Computed values

PBEsol predicts that C8 Nb2 Si3 W3 [P3m1] has an incompressibility of 219 GPa.
MACE-MPA-0 (machine-learned potential) predicts that IrGaO4 [I41md] has an incompressibility of 189 GPa.
PET-MAD-S 1.6 (machine-learned potential) predicts that Be1 Mg1 Te4 Zn2 [Pm] has an incompressibility of 45 GPa.
PET-OMat-S (machine-learned potential) predicts that Al3 Ir1 Ta2 [P63/mmc] has an incompressibility of 175 GPa.
SevenNet-l3i5 (machine-learned potential) gives Co1 Hf1 Zr2 [Cmc21] an incompressibility of 105 GPa.
HISS predicts that AgGaSn2 [P4/mmm] has an incompressibility of 59 GPa.
PBEsol gives B4 Nb2 Sc1 [Immm] an incompressibility of 249 GPa.
PBEsol gives Li2 Mg1 Se4 Zr1 [P2/m] an incompressibility of 48 GPa.